Simulation summary

Task: estimate the HSE06 ΔSCF on r2SCAN+rVV10 geometries result for a surface Zn atom (bonded to 3 O, and to O of the adsorbate; 0.9 Å below the adsorbate-free surface's top heavy atom) beside the adsorbed product of the step O-AlMeCl* + H2O → O-AlCl(OH)* + CH4 (earlier: AlMe2Cl monomer binds at O-H and loses Me as CH4) on amorphous InGaZnO4 surface at a coverage of 6.9 OH per nm² (adsorbate coverage of 0.86 per nm²) (remark: its lab check passed, but had no case like this; one small patch, and a learned potential made the glass; the surface is metastable, as it has a lower form; the product may have lower forms).
Answer: Zn 2p3/2 chemical shift referenced to the substrate's own Zn 2p3/2 line 0.68 eV